formula & space group & case & functional & remark & energy of formation [eV] \\
\hline
Co₄PtNiAl₂ & C2/m & neutral vacancy on the Co sublattice (next to 4 Al, 4 Co, 3 Ni and 1 Pt), 32-atom cell, from the pure elements & MACE-MPA-0 (machine-learned potential) & - & 1.18 \\
Pt₅Zn₃ & Cmmm & neutral antisite Zn on the Pt sublattice (site 1 of 3), 32-atom cell, Pt-rich & BEEF-vdW & doubtful: it includes the strain energy of another functional's geometry & 0.13 \\
CuSnBi & F4̄3m & neutral antisite Bi on the Cu sublattice, 24-atom cell, from the pure elements & PET-OMAD-S (machine-learned potential) & - & 1.14 \\
Sc₃As₂Te & I4/mmm & neutral Sc self-interstitial, 30-atom cell, from the pure elements & DFT (PBEsol) & - & 3.37 \\
Al7P6As & Imm2 & neutral P vacancy (site 1 of 3), 28-atom cell, from the pure elements & SCAN+rVV10 & doubtful: it includes the strain energy of another functional's geometry & 4.55 \\
ScGa₃Al₂N₆ & R3 & neutral vacancy on the Al sublattice (site 1 of 2), 48-atom cell, from the pure elements & r2SCAN meta-GGA & - & 9.49 \\
MgAu₆In & P6̄m2 & neutral N interstitial, 24-atom cell, from the pure elements & r2SCAN meta-GGA & doubtful & 2.42 \\
SrYBS₄ & P2₁/m & neutral vacancy on the B sublattice, 28-atom cell, from the pure elements & r2SCAN+D3(BJ)-ATM & - & 3.75 \\
Ga₆P₄SbAs & C222 & neutral antisite P on the Ga sublattice (next to 4 P), 48-atom cell, from the pure elements & PET-OMAD-S (machine-learned potential) & - & 2.06 \\
Li₂MgI₄ & Cmmm & neutral vacancy on the Li sublattice, 42-atom cell, from the pure elements & MS-B86bl & doubtful: it includes the strain energy of another functional's geometry & 3.33 \\
ScGe3 & Cmcm & neutral Ge vacancy (site 2 of 3), 32-atom cell, Ge-rich & DFT-LDA & doubtful: it includes the strain energy of another functional's geometry & 1.57 \\
HfTi₂Ni₂Si₃ & Pm & neutral vacancy on the Ni sublattice (3-fold site), 32-atom cell, from the pure elements & r2SCAN meta-GGA & - & 1.06 \\
Y4AlS3 & Cmmm & neutral Y vacancy (next to 2 Al and 4 S), 32-atom cell, from the pure elements & HSE06 hybrid DFT & doubtful: it includes the strain energy of another functional's geometry & 2.36 \\
Hf₃Ti₂C₂N₃ & Imm2 & neutral vacancy on the Hf sublattice (site 3 of 3), 50-atom cell, from the pure elements & optB88-vdW & doubtful: it includes the strain energy of another functional's geometry & 4.49 \\
TiSi₃TaC₅ & P3m1 & neutral vacancy on the C sublattice (site 1 of 5), 40-atom cell, from the pure elements & HSE06 hybrid DFT & doubtful: it includes the strain energy of another functional's geometry & 1.14 \\
SrCa2YSe4 & P2/m & neutral Sr-on-Ca antisite (site 2 of 2), 32-atom cell, from the pure elements & rev-vdW-DF2 & - & 0.21 \\
In₅AlPSb₅ & P1 & neutral antisite P on the Sb sublattice (site 2 of 5), 36-atom cell, from the pure elements & HSE06 hybrid DFT & doubtful: it includes the strain energy of another functional's geometry & 0.05 \\
Mn₂CoSi & I4/mmm & neutral antisite Co on the Si sublattice, 32-atom cell, from the pure elements & DFT (PBEsol) & doubtful & 2.18 \\
ordered Mg₀.₇₅Zn₀.₂₅Pt & I4/mmm & neutral vacancy on the Zn sublattice, 32-atom cell, from the pure elements & MACE-MPA-0 (machine-learned potential) & - & 1.92 \\
BaAg₂InSe₄ & I4̄2m & neutral vacancy on the Ba sublattice, 32-atom cell, from the pure elements & mBEEF & doubtful: it includes the strain energy of another functional's geometry & 6.27 \\
SrAgVTe₃ & P2₁/m & neutral antisite vanadium on the Te sublattice (next to 1 Ag and 2 V), 24-atom cell, from the pure elements & HSE06 hybrid DFT & doubtful: it includes the strain energy of another functional's geometry & 1.45 \\
HfTi4Se8Te2 & P-3m1 & neutral H interstitial, 45-atom cell, from the pure elements & PET-MAD-S 1.6 (machine-learned potential) & doubtful: it includes the strain energy of another functional's geometry & 0.27 \\
CrI₃ (chromium triiodide) & P3̄1m & neutral H interstitial, 24-atom cell, Cr-rich & HSE06+D3(BJ) & doubtful: it includes the strain energy of another functional's geometry & 1.34 \\
In2GaAl3As6 & P31m & neutral Al-on-As antisite (next to 1 Al, 1 Ga and 2 In), 36-atom cell, from the pure elements & r2SCAN meta-GGA & doubtful & 2.95 \\